Computed values

When LiMgPd2Sb2 (P-4m2) is calculated with PBE, the mean atomic volume is 20.7 Å³ per atom.
We ran HSE06 on Na₁₄F₁₃ (Fm3̄m) and found that its calculated bandgap is 2.16 eV.
When MoOBr₄ (I4) is calculated with r²SCAN+D4, the D_calc is 4.49 g/cm3.
We ran HSE06+D3 on NaGaSe2 (I4/mcm) and found that its mean atomic volume is 21.4 Å³ per atom.
When Pt3Pb2Te2 (P-3m1) is calculated with r²SCAN+rVV10, the magnetization M is 0.00 Bohr magnetons per atom.
When Zr₃O₄F₄ (P4̄3m) is calculated with r2SCAN, the magnetization M is 0.00 Bohr magnetons per atom.
We ran r2SCAN on Zn₇Sr₃Ba₂ (P6̄2m) and found that its D_calc is 4.52 g/cm3, its energy relative to competing phases is 20 meV per atom, its cohesive energy per atom is 1.85 eV/atom and its density of states at the Fermi energy is 0.69 per eV per atom.
When ordered Zr₀.₅Ti₀.₅N (Fd3̄m) is calculated with r2SCAN, the mean atomic volume is 10.8 Å³ per atom.